Simulation summary

We ran HSE06 on O interstitial near the amorphous SiO2/amorphous InGaZnO4 interface (1.8 Å inside a-SiO2 from interface 1, Si coordination number 2 (q = +2) and 2 (q = -2)) (remark: one site in one model; a metastable level; this method missed its lab check; includes rebonding) and found that its ε_vert(-1→-2) − E_VBM(a-InGaZnO4) is 3.61 eV, its relaxation energy after the vertical transition from charge -1 to -2 is 1.42 eV, its ε_vert(-2→-1) − E_VBM(a-InGaZnO4) is 0.72 eV, its relaxation energy after the vertical transition from charge -2 to -1 is 1.47 eV and its ΔQ between the relaxed geometries of charge states -1 and -2 is 10.1 amu^½ Å.